Calculated properties

r2SCAN run on low-density amorphous InGaZnO₄ (5.24 g/cm³), Zn atom (bonded to 4 O; 2.59 Å from the defect) at interstitial H (charge +1; as a hydroxyl; nearest metals In at 2.6 Å, Zn at 2.6 Å, Ga at 2.7 Å, In at 2.8 Å and Zn at 2.8 Å) (remark: not checked against measurements; a learned potential made the glass; without the cell's charged background, about 0.2 eV higher per unit of positive charge; with the core hole its sign may differ) finished: initial-state Zn 1s binding energy relative to the average for zinc in the defect-free film = -0.04 eV, defect-induced initial-state shift in the Zn 1s binding energy of the same atom = -0.13 eV